Simulation summary

## Ta3Mo (No. 2), neutral Ta vacancy (site 3 of 3), 32-atom supercell
r²SCAN results
remark: doubtful: the result may have an error that comes from the set-up or the analysis
mean outward shift of the defect site's first shell of neighbours: -0.042 Å

## Ti2PdN (No. 166), neutral N vacancy, 28-atom supercell
r²SCAN results
mean outward shift of the defect site's first shell of neighbours: 0.062 Å
largest shift of a host atom: 0.063 Å

## BaLaMn2S5 (P4/mmm), neutral La vacancy, 36-atom cell
r²SCAN results
remark: not the ground state
mean outward shift of the defect site's first shell of neighbours: 0.193 Å
largest shift of a host atom: 0.367 Å

## PtZn3 (No. 12), neutral Zn vacancy (site 1 of 3), 32-atom supercell
r²SCAN results
mean outward shift of the defect site's first shell of neighbours: -0.050 Å
largest shift of a host atom: 0.148 Å

## TiPd12Sn3 (No. 123), neutral antisite Pd on the Sn sublattice (site 2 of 2), 32-atom supercell
r²SCAN results
mean outward shift of the defect site's first shell of neighbours: -0.007 Å
largest shift of a host atom: 0.076 Å

## In5GaAs2Sb4 (P1), neutral Ga-on-Sb antisite (site 4 of 4), 36-atom cell
r²SCAN results
mean outward shift of the defect site's first shell of neighbours: -0.159 Å
largest shift of a host atom: 0.259 Å

## Co2Ni6SiGe3 (No. 6), neutral Co vacancy (next to 5 Ge and 8 Ni), 24-atom supercell
r²SCAN results
mean outward shift of the defect site's first shell of neighbours: -0.022 Å
largest shift of a host atom: 0.101 Å

## ordered PbSe0.5Te0.5 (No. 129), neutral Te vacancy, 32-atom supercell
r²SCAN results
mean outward shift of the defect site's first shell of neighbours: -0.112 Å
largest shift of a host atom: 0.346 Å

## CsCl2 (No. 2), neutral Cs vacancy, 30-atom supercell
GGA-PBEsol results
mean outward shift of the defect site's first shell of neighbours: 0.220 Å
largest shift of a host atom: 0.565 Å

## InGa3P2As2 (No. 156), neutral As vacancy (next to 4 Ga), 32-atom supercell
r²SCAN results
mean outward shift of the defect site's first shell of neighbours: -0.115 Å
largest shift of a host atom: 0.457 Å

## Hf2Ti2GeSi7 (No. 5), neutral Si vacancy (next to 1 Ge, 3 Hf, 4 Si and 2 Ti), 24-atom supercell
r²SCAN results
mean outward shift of the defect site's first shell of neighbours: -0.004 Å
largest shift of a host atom: 0.085 Å

## TiNbWAl9 (No. 8), neutral Al vacancy (next to 8 Al, 3 Nb and 1 Ti), 36-atom supercell
r²SCAN results
mean outward shift of the defect site's first shell of neighbours: -0.053 Å
largest shift of a host atom: 0.143 Å

## ordered In0.125Al0.875As (No. 25), neutral antisite As on the Al sublattice (site 3 of 5), 32-atom supercell
r²SCAN results
mean outward shift of the defect site's first shell of neighbours: 0.138 Å
largest shift of a host atom: 0.283 Å

## SnGe5Si8 (No. 8), neutral Si vacancy (site 5 of 8), 28-atom supercell
r²SCAN results
mean outward shift of the defect site's first shell of neighbours: -0.535 Å
largest shift of a host atom: 2.082 Å

## Li5IrO4 (No. 12), neutral Li vacancy (site 2 of 3), 30-atom supercell
GGA-PBEsol results
remark: doubtful
mean outward shift of the defect site's first shell of neighbours: 0.101 Å
largest shift of a host atom: 0.115 Å

## SrAlSiN3 (No. 4), neutral antisite Si on the Al sublattice, 48-atom supercell
r²SCAN results
mean outward shift of the defect site's first shell of neighbours: -0.104 Å
largest shift of a host atom: 0.149 Å

## CrPt (No. 123), neutral Cr vacancy, 32-atom supercell
GGA-PBEsol results
remark: not the ground state; doubtful
mean outward shift of the defect site's first shell of neighbours: -0.009 Å
largest shift of a host atom: 0.014 Å

## Ba2Pd6BSb (C2/m), neutral Ba vacancy, 30-atom cell
r²SCAN results
mean outward shift of the defect site's first shell of neighbours: -0.140 Å
largest shift of a host atom: 0.395 Å

## TaNbPd (P4/nmm), neutral Nb-on-Ta antisite, 24-atom cell
r²SCAN results
mean outward shift of the defect site's first shell of neighbours: 0.002 Å
largest shift of a host atom: 0.008 Å

## MgZnMo2N4 (P-3m1), neutral Mo vacancy, 32-atom cell
r²SCAN results
mean outward shift of the defect site's first shell of neighbours: 0.112 Å
largest shift of a host atom: 1.270 Å

## KYIn2I6 (No. 146), neutral antisite Y on the In sublattice (site 1 of 2), 30-atom supercell
HSE results
mean outward shift of the defect site's first shell of neighbours: -0.414 Å
largest shift of a host atom: 0.757 Å

## Ca4Sn3GeN8 (No. 166), neutral Ca vacancy (site 2 of 2), 32-atom supercell
r²SCAN results
mean outward shift of the defect site's first shell of neighbours: 0.069 Å
largest shift of a host atom: 0.086 Å

## Zr6MnSn2 (No. 189), neutral Zr vacancy (13-fold site), 27-atom supercell
r²SCAN results
mean outward shift of the defect site's first shell of neighbours: -0.030 Å
largest shift of a host atom: 0.175 Å

## Sr2Pd4As3 (No. 5), neutral As vacancy (4-fold site), 36-atom supercell
r²SCAN results
mean outward shift of the defect site's first shell of neighbours: -0.025 Å
largest shift of a host atom: 0.067 Å